First-principles data

1. tetragonal La2MnZn3Ge4 (P-4m2): DFT-r2SCAN highest spin moment in any atom-centred sphere 3.80 μB